Simulation summary

rhombohedral ordered In0.5Al1.5O3 in R3
functional: r2SCAN
elastic stiffness coefficient c44: 110.5 GPa
Poisson's ratio (Hill): 0.268
speed of sound (longitudinal, polycrystalline): 8.715 km s⁻¹
isotropic aggregate V_S: 4.909 km s⁻¹
Debye temperature derived from elastic moduli: 769.8 K

SrRuO3 in Cmcm, neutral O vacancy (4-fold site), 30-atom cell, from the pure elements
functional: PBE
E_f: 3.96 eV

(11-20) rhombohedral Be3HgS2Se2 surface in R3m, t_film = 9.1 Å
functional: PBEsol
γ_surf: 0.17 J m-2

rhombohedral PbSnI6 in R3, two-dimensional (2D) nanosheet, 2-layer
functional: PBE+D3(BJ)
IP: 6.06 eV

(001) θ-Al2O3 surface, t_film = 10.9 Å
functional: HSE06
electron affinity χ: 3.36 eV
lab value: Al2O3 (amorphous): electron affinity = 3 eV

(001) cubic K surface in Im-3m, t_film = 15.6 Å
functional: PBEsol
remark: doubtful: the k-mesh, or the interpolation on it, may be too coarse
near-Fermi-level density of states (DOS, window half-width ≈ 0.2 eV): 0.927 states/eV per atom

rhombohedral In3Ga2P4As in R3m
functional: SevenNet-l3i5 (machine-learned potential)
V/N: 24.8 Å³ per atom

(11-20) rhombohedral SnGeSeTe surface in R3m, t_film = 4.2 Å
functional: HSE06@PBE
computed minimum direct band gap: 1.796 eV